Calculated properties

Ta(NH3)Br2 adsorbed on N-terminated ε-TaN(10-11) by rev-vdW-DF2 (remark: some starts fell apart, so it may be short-lived) -> closest Ta(ads)–N(surf) contact 2.02 angstrom, nearest-neighbor distance from adsorbate Ta to surface Ta 2.63 angstrom, closest Br(ads)–Ta(surf) contact 2.83 angstrom, maximum Ta–Br bond distance in the adsorbate 2.74 angstrom, tantalum–nitrogen bond length in the adsorbate 2.31 angstrom, maximum N–H bond distance in the adsorbate 1.03 angstrom